DFT results

Cs2KNpO5 [Immm] by HSE06 => theoretical smallest valence-to-conduction band separation at the same k-point 3.07 eV, theoretical Eg^SOC 2.54 eV, theoretical lowest direct bandgap including spin-orbit interaction 2.68 eV
Sn3Y2La3 [#193] by r2SCAN => on-site magnetic moment m_La 0.21 μB, on-site magnetic moment m_Y 0.25 μB, on-site magnetic moment m_Sn -0.06 μB
IrRu5Sc6 [#71], 99Ru nuclear gamma resonance (NGR) spectrum by r2SCAN => average Mössbauer isomer shift (IS) referenced to ruthenium metal -0.14 mm/s
PuPdTlSe3 [#63] by HSE06 => theoretical energy band gap 0.12 eV